| Compound | Case | Functional | Remark | Result |
|---|---|---|---|---|
| aqueous [Ga(OH)3(H2O)2] | trigonal bipyramidal, singlet | B3LYP-D4/C-PCM with no outer waters | - | Ga–OH bond length 1.854 angstrom; distance from Ga to the nearest coordinated water oxygen 2.147 angstrom; longest Ga–OH2 bond length 2.170 angstrom |
| adsorbate-free CoO(100) | reaction Co* + 2 Hacac(g) → Co vacancy holding 2 H + Co(acac)2(g) at a top Co atom (originally bonded to 5 O), cell area 1.42 nm² | HSE06-D3(BJ)//r²SCAN+rVV10 | r2SCAN+rVV10 missed its lab check on which materials etch; a structure isn't fully relaxed; another spin state is close in energy | overall ΔE per removed atom -0.17 eV |
| hydroxylated (101) surface of α-cristobalite SiO2, 4.9 OH nm⁻², all single silanols | reaction O-GaEt2* + NH3 → O-GaEt(NH2)* + C2H6 (co-reactant's ligand exchange; following O-H* + GaEt3 → O-GaEt2* + C2H6; the grafted Ga is bonded to one O and one OH of the surface), surface supercell of 1.63 nm² | transition-state theory on ωB97M-V//r²SCAN+rVV10 with a CCSD(T) cluster correction | r2SCAN+rVV10 missed its lab check on barriers | log k (base 10, s⁻¹) referenced to the adsorbed state, T = 400 °C 2.3 |
| vacancy-compensated Gd-doped Pca2₁ HfO2, Gd on 6.25% of cation sites and vacancies on 1.56% of O sites | cell and ions relaxed to zero stress, single Hf30Gd2O63 SQS cell, single-domain state, 1 along the long axis, 3 along P measured from the fluorite phase | r2SCAN | not checked against measurements | d33 piezoelectric coefficient -1.8 pm/V; d31 piezoelectric coefficient -3.4 pm/V; d32 piezoelectric coefficient -1.9 pm/V; d15 piezoelectric coefficient -3.4 pm/V; d24 piezoelectric coefficient 6.5 pm/V; effective thin-film piezoelectric constant d33,f, clamped in plane, along c -3.34 pm/V |